First-principles data

Q: What does HSE06 give for SrC2O2N2 (R3c)?
A: The magnetization M is 0.0 μB/atom.